Within r2SCAN, orthorhombic In3Ir2Ba (Cmcm) is found to have an unscreened free-electron (Drude) plasma energy of 3.07 eV, a minimum unscreened plasma energy over polarizations of 2.86 eV, a lowest plasmon energy ħω_pl of 11.67 eV, a −ε′/ε″ (633 nm) of 0.16, a solar absorptivity of the opaque material of 45 % and a visible light transmission (VLT) through a 10 nm film of 42 %.